Computed values

At the r2SCAN level, WSbO5F (space group #9) shows a magnetic moment per atom of 0.00 μB/atom.

At the HSEsol level, Sr2P2Se6 (space group P21/c) shows a magnetic moment per atom of 0.00 μB/atom.

At the PBE level, Pb2Rb2S3 (space group #15) shows a magnetic moment per atom of 0.00 μB/atom.

At the r2SCAN+rVV10 level, MgIrO3 (space group P-1) shows a magnetic moment per atom of 0.00 μB/atom.

At the r2SCAN level, KCa2CuO2Cl3 (space group Amm2) shows a magnetic moment per atom of 0.00 μB/atom.

At the r2SCAN level, Ag2TeI6 (space group C2/m) shows a magnetic moment per atom of 0.00 μB/atom.

At the HSE06 level, TiSeS2 (space group #11) shows a magnetic moment per atom of 0.00 μB/atom.

At the r2SCAN level, NiGdAs (space group #216) shows a magnetic moment per atom of 0.00 μB/atom.

According to HSE06, NaCaLaF6 (space group P3) has a magnetic moment per atom of 0.00 μB/atom.

According to PBE, SnBaLi6O6 (space group #166) has a magnetic moment per atom of 0.00 μB/atom.

According to r2SCAN+rVV10, SnGeS2 (space group P21/c) has a magnetic moment per atom of 0.00 μB/atom.

At the r2SCAN level, La2LiP2 (space group #129) shows a magnetic moment per atom of 0.00 μB/atom.

According to PBE, α-Fe2O3 has a magnetic moment per atom of 0.00 μB/atom. As measured, it has a saturation moment per atom of 0.002 μB (α (hematite), in a saturating field, along perpendicular to [111], weak ferromagnetic moment of canted antiferromagnet).

According to r2SCAN+rVV10, UNTe (space group P4/nmm) has a magnetic moment per atom of 0.34 μB/atom.

At the r2SCAN level, Cd3AgCsS4 (space group #160) shows a magnetic moment per atom of 0.00 μB/atom.

According to r2SCAN, La3RuTl (space group Pm-3m) has a magnetic moment per atom of 0.00 μB/atom.